DFT results

crystal & space group & method & remark & energy of mixing from PdP2O6 and PdP2S6 in the Pmna structure [meV/atom] \\
\hline
Pd2P4S11O & #3 & WC & doubtful: it includes the strain energy of another functional's geometry & 9.442 \\